compound, symmetry, case, theory, remark, result, lab value
TiB, I41/amd, -, PET-OMat-S (machine-learned potential), -, bulk modulus 195 GPa, -
C6H6N4O2, "P-1, no. 2", "(001) biaxial strain, ε_∥ = +3%, ε_⊥ = 0", HISS, -, theoretical minimum direct energy gap 4.833 eV; hole eff. mass (directional harmonic avg.) 5.317 mₑ, -
FrKLuAgCl6, "F-43m, no. 216", -, PBEsol, -, theoretical electronic band gap 3.4 eV, -
Li2Ba7Pb2P12O40, "P-1, no. 2", -, LDA, doubtful: it includes the strain energy of another functional's geometry, E_f -2.9 eV/atom, -
Cd4SnSe2Te3, "R-3m, no. 166", lattice parameters set to Pb4SnSe2Te3 values, optPBE-vdW, doubtful, density of states within about 0.2 eV of the Fermi energy 0.373 states/eV per atom, -
Ba2MnNbO6, Fm-3m, spins alternating (111) planes, rMGGAC, -, net magnetic moment μ 0.0 μB/atom, -
HfPt2Se5Te, "P3m1, no. 156", ε_biax = +1.5% in the (0001) plane, LDA, -, density of states within about 0.2 eV of the Fermi energy 0.193 states/eV per atom, -
V2NbIr3, P4/mmm, -, r2SCAN, -, volume 14 Å³ per atom, -
CrPt2Cu, "P4/mmm, no. 123", -, r2SCAN, -, theoretical electronic band gap 0.0 eV, -
In7P4As3, "R3m, no. 160", -, vdW-DF-C09, -, volume 27 Å³ per atom, -
CoPd, "R-3m, no. 166", at p = 12 GPa, LDA, -, net magnetic moment μ 1.1 μB/atom, CoPd (phase not stated) at ambient pressure: saturation moment per atom = 1.16 μB
IrCo2Cu2Al, "Imm2, no. 44", at p = 3 GPa, PBEsol, -, distance from aluminum to the furthest atom in its first coordination sphere 2.697 Å; relative change in volume ΔV/V_0 -1.520 %, -